First-principles data

ZnNaSO4F (C2/c), chlorine at the oxygen position (Cl_{O}) (site 2 of 2), 1 of 16 replaced; HSE; lattice constant a: 7.220 Å; lattice constant b: 8.825 Å; lattice constant c: 7.076 Å; mean distance from the doped site to its nearest neighbour: 2.446 Å; change in volume per atom: 10.61 %